Ti3Cu3S8 [R-3m, #166], (0001) face by r2SCAN -> surface energy 0.32 J/m2